1. orthorhombic CuRh (Amm2, #38): SevenNet-l3i5 (machine-learned potential) min. optical phonon freq. at Γ (imag. as negative) 92.41 cm-1
2. LaNiO2 (P4/mmm), -3% biaxial strain in the (100) plane: HSE06 (remark: doubtful) min. optical phonon freq. at Γ (imag. as negative) -106.6 cm-1